DFT results

With Boltzmann equation in r2SCAN+U, with Cr's mass set to 27, we obtain for CrAlMgO4 (Imma) (temperature: 600, mass of: Cr, mass: 27.0) (remark: without scattering by spins) a directionally averaged κ_L at 600 K from the r2SCAN+U phonon BTE with one element's mass altered of 18.33 W/mK, a maximum directional κ_lat at T = 600 K from the phonon BTE with r²SCAN+U force constants and an artificial mass for one element of 19.12 W/mK, a lattice thermal conductivity along the least conductive direction at 600 K (BTE, r2SCAN+U, atomic mass of one element modified) of 17.15 W/mK, a r²SCAN+U Boltzmann-transport phonon thermal conductivity anisotropy factor (maximum/minimum) at 600 K with one element's atomic mass altered of 1.11, a directionally averaged lattice thermal conductivity of the isotopically pure crystal at 600 K from the Boltzmann transport equation using r²SCAN+U, with an altered atomic mass for one element of 18.46 W/mK and a κ_L along a at 600 K (r2SCAN+U BTE, one element's mass changed) of 17.15 W/mK.